DFT results

PBE0-D3(BJ)//ωB97X-D3(BJ) run on gas-phase dissociative ionization e⁻ + InMe2(AsH3) → InMe(AsH3) + CH3⁺ + 2 e⁻ (remark: not checked against measurements) finished: thermochemical reaction threshold ΔE(0 K) = 11.17 eV
r2SCAN+rVV10 run on Mn(MeCp)(CO)3 adsorbed on bare Cu(111), coverage 1.14 per nm², intact (remark: this method missed its lab check) finished: ΔE_ads (negative means binding) = -0.72 eV
DFT-PBEsol run on clean 2×1-reconstructed Si(001) surface, band of the O-H stretch of OH bonded to Si (one mode per cell) at the reacting site after the step H2O(g) → OH* + H* (at the two atoms of one dimer (bare Si and bare Si)), simulation cell of 2.4 nm² (remark: not checked against measurements; the product may have lower forms) finished: IR intensity per cell from the dynamic dipole normal to the surface = 13 km/mol
RPBE on rescaled r2SCAN geometries run on NiSi (#62), B diffusing interstitially (remark: not checked against measurements; a lower path may have been missed) finished: classical energy barrier to three-dimensional migration (no ZPE) = 1.31 eV, migration energy Em for three-dimensional diffusion including r2SCAN ZPE = 1.32 eV
r2SCAN+rVV10 run on substrate-free HfO2 film 6 cation layers thick, cut parallel to the (110) plane of the tetragonal P42/nmc crystal, reference cell for hkl: 3.6 × 3.6 × 5.2 Å, adsorbate loading per face: 2 HCl per 26 Å² (remark: not checked against measurements; it may have no barrier to the lower form; sensitive to the arrangement of H; only metastable; the k-mesh can miss a band edge) finished: ionisation energy (mean of both faces) = 8.07 eV, Eea averaged over the two sides = 3.73 eV, theoretical bandgap (counting any surface states) = 4.3 eV
LAK run on MgCu4In (F-43m) (remark: not checked against measurements) finished: spin-summed Fermi surface area = 35.8 Å⁻², average Fermi velocity = 8.33 ×10⁵ m/s, DOS at EF = 0.438 states/(eV atom)
ωB97X-D3(BJ) run on gaseous TeHF⁻, doublet, anion of: fluorohydridotellurium finished: harmonic vibrational frequency of mode 1 of 3 (ascending order) = 264 1/cm, harmonic vibrational frequency of mode 2 of 3 (ascending order) = 485 1/cm, harmonic vibrational frequency of mode 3 of 3 (ascending order) = 2159 1/cm
r2SCAN on rescaled PBEsol geometries run on CoAl (Pm-3m), free-standing 4.99 nm thick (110) film, 25 atomic layers finished: DOS at EF = 0.321 states/(eV atom)
B3LYP-D4/C-PCM with 12 explicit outer waters run on aqueous [Fe(NO3)(OH)(H2O)4]⁺, octahedral, sextet, ligand bound by 1 O; ligand, in any protonation state: nitrate finished: mean iron–ligand oxygen bond length = 2.143 Å, d_avg(Fe–OH) = 1.869 Å, Fe–water bond distance (avg.) = 2.082 Å, number of solute–H···OH₂ hydrogen bonds to the outer waters = 8, number of hydrogen bonds donated to the solute by outer-shell water molecules = 3
r2SCAN-D4//ωB97X-D3(BJ) run on reactant complex of the gas-phase reaction HfCpCl3 + SiF(OH)(OSiH3)2 → Hf(OSiF(OSiH3)2)Cl3 + CpH, singlet; second reactant: a molecular model of a silanol beside a fluoride; surface modeled: silica (remark: not checked against measurements) finished: ΔH(298 K) relative to separated reactants = -49.7 kJ mol⁻¹
rev-vdW-DF2 run on outward diffusion of S at the Rh(111) surface, 1.8 S atoms/nm², from its most stable site up to 2.15 Å deep to that on the surface (remark: not checked against measurements; a host atom moved far off its site; the saddle leads to a state with a displaced host atom) finished: overall energy barrier without zero-point correction = 0.19 eV, ΔZPE‡ = -0.02 eV, pre-exp. factor (300 °C) = 6e+12 s⁻¹
HSE06-D3//r2SCAN+rVV10 run on Cl2 adsorbed on amorphous InGaZnO4 with 6.9 OH per nm², coverage 0.86 per nm², intact (remark: not checked against measurements; one small patch, and a learned potential made the glass; the surface is metastable, as it has a lower form) finished: ΔE_ads (negative means binding) = -0.54 eV